Computed values

PtSrSeO6 in P312, no. 149 by r2SCAN (remark: doubtful) -> mh* (harmonic average over directions) 4.100 m_e